When rhombohedral BaNi3 [R-3m] is calculated with HSE06, the mean density of states in a window of roughly ±0.2 eV centred on E_F is 0.545 states/eV per atom and the average v_F is 4.744 10⁵ m/s. We ran HSE06 on hexagonal ZrNiGe [P63mc] and found that its mean density of states in a window of roughly ±0.2 eV centred on E_F is 0.207 states/eV per atom. When the (111) surface of Ni2As [Fm-3m] (9.3 Å film) is calculated with r2SCAN, the mean density of states in a window of roughly ±0.2 eV centred on E_F is 0.776 states/eV per atom. We ran MS-PBEl on the (001) surface of AgAl [Fd-3m] (10.0 Å film) (remark: doubtful) and found that its mean density of states in a window of roughly ±0.2 eV centred on E_F is 0.384 states/eV per atom. When a (100) slab of monoclinic ZrTiGeSi3 [C2] (8.7-Å-thick slab) is calculated with PBEsol, the mean density of states in a window of roughly ±0.2 eV centred on E_F is 0.492 states/eV per atom. When a (100) slab of tetragonal TiNb2 [I4/mmm] (11.4-Å-thick slab) is calculated with HSEsol, the mean density of states in a window of roughly ±0.2 eV centred on E_F is 0.960 states/eV per atom. When La3PdSn3Ge2 [P-62m] is calculated with BEEF-vdW, the mean density of states in a window of roughly ±0.2 eV centred on E_F is 0.579 states/eV per atom. We ran PBEsol on tetragonal HfNbTi3C5 [I4mm] and found that its mean density of states in a window of roughly ±0.2 eV centred on E_F is 0.231 states/eV per atom, its Hill-averaged shear modulus G_H is 197.9 GPa, its aggregate Young's modulus Y (VRH) is 477.4 GPa, its C11 is 529.8 GPa, its C12 is 163.2 GPa and its C13 is 118.5 GPa. When the (100) surface of SrScAs [P4/nmm] (10.6 Å film) is calculated with HSE06, the mean density of states in a window of roughly ±0.2 eV centred on E_F is 0.544 states/eV per atom. We ran HSE06 on a (001) slab of orthorhombic AuSn [Pnma] (11.1-Å-thick slab) (remark: doubtful) and found that its mean density of states in a window of roughly ±0.2 eV centred on E_F is 0.434 states/eV per atom. When the (110) surface of Hf4CN3 [P4/mmm] (11.3 Å film) is calculated with r2SCAN, the mean density of states in a window of roughly ±0.2 eV centred on E_F is 0.271 states/eV per atom. When a (100) slab of tetragonal LaPdGe2Si [I4mm] (4.4-Å-thick slab) is calculated with HSE12s (remark: doubtful), the mean density of states in a window of roughly ±0.2 eV centred on E_F is 0.419 states/eV per atom. We ran HSE06 on a (010) slab of monoclinic Sc5ZrSb6 [C2/m] (12.3-Å-thick slab) and found that its mean density of states in a window of roughly ±0.2 eV centred on E_F is 0.282 states/eV per atom. We ran PBEsol on the (100) surface of TiVO4 [Pmma] (7.6 Å film) and found that its mean density of states in a window of roughly ±0.2 eV centred on E_F is 0.346 states/eV per atom, its spin polarization near the Fermi level is 72.27 % and its maximum local spin moment is 0.862 μ_B. When a (001) slab of orthorhombic CuPtSb [Cmce] (12.9-Å-thick slab) is calculated with HSE12s, the mean density of states in a window of roughly ±0.2 eV centred on E_F is 0.422 states/eV per atom. We ran HISS on a (010) slab of monoclinic La8AgCu2 [C2/m] (7.7-Å-thick slab) and found that its mean density of states in a window of roughly ±0.2 eV centred on E_F is 0.994 states/eV per atom. When a (110) slab of tetragonal TiNi4 [I4/m] (7.9-Å-thick slab) is calculated with HSE06, the mean density of states in a window of roughly ±0.2 eV centred on E_F is 0.472 states/eV per atom. When a (100) slab of tetragonal SrPt2GaAl [I-4m2] (10.5-Å-thick slab) is calculated with HSE06, the mean density of states in a window of roughly ±0.2 eV centred on E_F is 0.395 states/eV per atom. We ran WC on tetragonal Ti3Nb2 [I4/mmm] and found that its mean density of states in a window of roughly ±0.2 eV centred on E_F is 1.724 states/eV per atom. We ran LDA on a (110) slab of tetragonal V2MoCr [P4/mmm] (8.4-Å-thick slab) and found that its mean density of states in a window of roughly ±0.2 eV centred on E_F is 1.057 states/eV per atom. When a (100) slab of tetragonal Ni7Al [I4/mmm] (5.2-Å-thick slab) is calculated with HSE06 (remark: doubtful: the cells may be in different spin or electronic states, so their differences needn't come from the stated change), the mean density of states in a window of roughly ±0.2 eV centred on E_F is 0.220 states/eV per atom, the spin polarization near the Fermi level is 37.90 % and the maximum local spin moment is 1.206 μ_B. When tetragonal CaMnFeGe2 [I-4m2] is calculated with PBEsol, the mean density of states in a window of roughly ±0.2 eV centred on E_F is 0.560 states/eV per atom, the spin polarization near the Fermi level is -31.67 % and the maximum local spin moment is 2.215 μ_B. When a (100) slab of tetragonal Y2RhAl4Ge2 [I4/mmm] (6.2-Å-thick slab) is calculated with HISS, the mean density of states in a window of roughly ±0.2 eV centred on E_F is 0.364 states/eV per atom. When the (101) surface of VPt4 [I4/m] (9.8 Å film) is calculated with HSE06, the mean density of states in a window of roughly ±0.2 eV centred on E_F is 0.615 states/eV per atom.